DFT results

compound, system, theory, remark, electronic energy of the singlet state with respect to the triplet state [eV]
gaseous Ti(NH2)(NMe2), name: amido(dimethylamido)titanium, r2SCAN-D4//ωB97X-D3(BJ), "the singlet is spin-contaminated, so the true gap is probably about twice this; a structure keeps a stray imaginary mode", 0.35